Computed values

full-Heusler ZrRu2Sn; hybrid DFT (HSE06); density of states within about 0.4 eV of the Fermi level 0.059 states/eV per atom
Mn2Fe5Co(11-20) surface (P-6m2), t_film = 6.1 Å; DFT (PBEsol) (remark: doubtful); work function 4.2 eV
YGaF6 (Fm-3m), neutral vacancy on the Ga sublattice, simulation box of 32 atoms; DFT (r2SCAN); mean outward shift of the defect site's first shell of neighbours -0.051 Å; largest shift of a host atom 0.051 Å
MgV2O6 (C2/c); hybrid DFT (HSE06); computed widest gap near the Fermi level 4.443 eV; computed gap between filled and empty levels 4.443 eV
RbSrCl2Br (P4/mbm), (101) surface, 4.7 Å film; DFT-LDA; ionization potential 7.0 eV
Mg2TiAu3(1 1 0) surface (P4/mmm), t_film = 8.9 Å; DFT (r2SCAN); computed band gap 0.0 eV
Nb (P6_3/mmc); hybrid DFT (HSE06); density of states within about 0.4 eV of the Fermi level 0.631 states/eV per atom
HfZr5Ru4 (P4/mmm), Pt substituting for Ru (site 1 of 2), 12.5% Pt; DFT (PBEsol); density of states within about 0.4 eV of the Fermi level 0.647 states/eV per atom
Fe2Co2Ge, (0001)-oriented film, around 12 Å in thickness, indices relative to the ordered structure's axes; DFT-LDA; net moment 1.5 μB per atom
RuNi2Al3 (P4/mmm); DFT (PBEsol) (remark: without LO-TO splitting); top optical phonon 379 cm⁻¹
TiV4Cr (C2/m), (010) surface, 10.4 Å film; optB88-vdW; density of states within about 0.2 eV of the Fermi level 1.423 states/eV per atom
CaRhBi (Pnma), (010) surface, 4.7 Å film; DFT (PBEsol); density of states within about 0.2 eV of the Fermi level 0.564 states/eV per atom
NbNi2Al(1 1 0) surface (P4/mmm), t_film = 9.8 Å; MACE-MPA-0 (machine-learned potential); surface energy 1.9 J/m²
Ag2GeS3 (Cm), Re-for-Ge substitution, 1 in every 6 substituted; DFT (r2SCAN); lattice constant a 7.051 Å; lattice constant b 11.77 Å; lattice constant c 6.468 Å; mean distance from the doped site to its 4 nearest neighbours 2.234 Å; change in volume per atom -0.027 %
CuRhF6 (P-31c); DFT (r2SCAN); largest spin moment on one atom 0.999 μB
V8AlGe2(0 0 1) surface (C2/m), t_film = 11.2 Å; DFT (r2SCAN) (remark: doubtful); net moment 0.0 μB per atom
NiCuAl2(1 1 0) surface (Fm-3m), t_film = 10.3 Å; hybrid DFT (HSE06) (remark: doubtful); density of states within about 0.2 eV of the Fermi level 0.267 states/eV per atom
RuO2 (P42/mnm), (100) surface, 11.2 Å film; DFT (r2SCAN); density of states within about 0.2 eV of the Fermi level 0.549 states/eV per atom
Mg2SiO4 (Cmc2_1), Nb-for-Si substitution, 1 in every 6 substituted; GW (G0W0 from r2SCAN); computed widest gap near the Fermi level 3.501 eV; computed gap between filled and empty levels 3.501 eV [experiment: undoped Mg2SiO4 (forsterite, Pnma): band gap 8.8 eV (298 K, approximate value)]
Ga2O3(1 0 0) surface (Pbcn), t_film = 3.7 Å; hybrid DFT (HSE06); ionization potential 7.6 eV
Sc2RuCo (Fm-3m), (110) surface, 8.8 Å film; AM05; work function 3.4 eV
TiTcCoSn (F-43m), (110) surface, 4.3 Å film; DFT (PBEsol); surface energy 2.0 J/m²
V5Cr4Zn (P4/mmm); DFT (r2SCAN); volume 12 Å³ per atom
Ta6CrRu(1 0 0) surface (I4/mmm), t_film = 8.9 Å; DFT (r2SCAN); computed band gap 0.0 eV